Crystal  Case  Method  Result
gaseous W(SiF(OSiH3)2)F5  -  ωB97X-D3(BJ)  total dipole moment 2.04 D
gaseous Ru(acac)(cod)  name: (acetylacetonato)(1,5-cyclooctadiene)ruthenium  ωB97M-V without VV10//ωB97X-D3(BJ)  permanent dipole moment 1.29 D
gaseous MoCl2(OH)  name: dichloro(hydroxo)molybdenum  ωB97M-V without VV10//ωB97X-D3(BJ)  permanent dipole moment 2.25 D
gaseous Zn(tmeda)(C8H4F3O2S)2 (C8H4F3O2S has SMILES O=C(C=C([O-])C(F)(F)F)c1cccs1)  from the crystal with space group P21/c, 4 formula units per primitive cell  rev-vdW-DF2  permanent dipole moment 0.71 D; lowest harmonic frequency 8 1/cm; average Zn-O bond distance 2.095 Å; average Zn-N bond distance 2.196 Å